gas-phase reaction GaMe2(NHtBu) → GaMe2(NH2) + Me2C=CH2; transition-state theory on ωB97M-V//PBE0-D3(BJ) (remark: not checked against measurements); log10 of the high-pressure rate constant in s⁻¹ (200 °C) -18.9; log10 of the high-pressure rate constant in s⁻¹ (300 °C) -13.2; log10 of the high-pressure rate constant in s⁻¹ (400 °C) -9.2
a-HfO2 slab with 6.7 surface OH per nm², reaction O-H* + HfCp2Me2 → O-Hf(C5H5)Me2* + CpH (HfCp2Me2 = bis(cyclopentadienyl)dimethylhafnium) at a full inhibitor layer of butanethiol (bound by BuSH + OH* → C4H9S* + H2O; 3.3 per nm²), 1.19 nm² cell; r2SCAN+rVV10 (remark: not checked against measurements; a surface atom is drawn up, over an unknown barrier; one patch of a glass that a learned potential made); reaction energy (from the separated reactants to the adsorbed products) 1.27 eV
polar orthorhombic Hf0.5Zr0.5O2 (space group Pca2_1) with 6.25% of the cations replaced by La and 6.25% by Ta, stress-free, one quasi-random Hf14Zr14La2Ta2O64 cell, lowest unconstrained path found for polarization reversal in 32 formula units; HSE06 on r2SCAN+rVV10 geometries; calculated band gap (at the transition state) 5.40 eV
InGaZnO4 (space group P2/m), Ga on Zn's site next to Mg on Zn's site, Ga and Zn ordered in rows, charge +1, atom: Ga with 5 O at 1.86 to 2.25 Å, part of the defect; HSE06 ΔSCF on r2SCAN geometries (remark: such values missed their lab check, which had only other elements); core-level Ga 2p binding-energy shift (relative to the perfect crystal) 0.64 eV
substitutional Pt on one Si site 4.2 Å below the Si-terminated TaSi2(10-12) surface; rev-vdW-DF2 (remark: this method missed its lab check on pure metals); substitution energy (Pt taken from solid Pt, Si returned to solid Si) 0.91 eV
amorphous InZnO_x (In/Zn = 2/1), metal with a share of the trapped electrons at interstitial H (charge -1; with two electrons trapped on metals); HSE06 on r2SCAN geometries (remark: such values missed their lab check, which had only other elements; a learned potential made the glass; most sites may ionize in a larger cell; some sites aren't minima in HSE06; most sites include a lasting rearrangement of the glass; most sites are probably less stable than at charge +1); size of the quadrupole coupling C_Q of ¹¹⁵In (mean over 13 sites where that is In) 236 MHz; size of the quadrupole coupling C_Q of ¹¹⁵In (lowest of 13 sites where that is In) 86 MHz; size of the quadrupole coupling C_Q of ¹¹⁵In (highest of 13 sites where that is In) 460 MHz; scatter (1σ) of the size of the quadrupole coupling C_Q of ¹¹⁵In (over 13 sites where that is In) 109 MHz; size of the quadrupole coupling C_Q of ¹¹⁵In (mean over the 3 sites where it's bonded to 3 O) 258 MHz; size of the quadrupole coupling C_Q of ¹¹⁵In (mean over the 6 sites where it's bonded to 4 O) 289 MHz
vapor-phase conversion of BF3 and BCl3 into BClF2 and BCl2F by exchange of ligands; PBE0-D3(BJ)//ωB97X-D3(BJ) (remark: not checked against measurements); reaction enthalpy at 298 K 5.7 kJ/mol
gas-phase dissociative ionization e⁻ + Si(NMe2)3(NEtMe) → Si(NMe2)2(NEtMe) + NMe2⁺ + 2 e⁻; B2GP-PLYP-D3(BJ)//ωB97X-D3(BJ) (remark: not checked against measurements; a ground state's spin is unsure; the ion is taken intact, though it has a lower isomer); thermochemical threshold energy at 0 K 13.03 eV